Calculated properties

Crystal & Space group & Method & Colour parameter L* & CIE a* & Colour coordinate b* & Chroma C* \\
\hline
SrPd$_2$Ga$_5$ & Immm & r2SCAN & 86 & -2 & 4 & 4 \\
Ca2La3Pt2 & C2/m & r2SCAN & 80 & -1 & 12 & 12 \\
Sr$_2$Sc$_2$Si$_2$O & I4/mmm & r2SCAN & 68 & 0.00 & -6 & 6 \\
CaMgZn$_{11}$ & C2/m & r2SCAN & 90 & -1 & 1 & 1 \\
Sc$_2$CuZn$_2$ & C2/m & r2SCAN & 78 & 3 & 7 & 7 \\
Pd$_6$GaSb & P4/mmm & r2SCAN & 85 & 0.00 & 1 & 1 \\
HoAu & Cmcm & r2SCAN & 83 & 0.00 & 5 & 5 \\
Cr$_2$CAs & R$\bar{3}$m & r2SCAN & 80 & 0.00 & 5 & 5 \\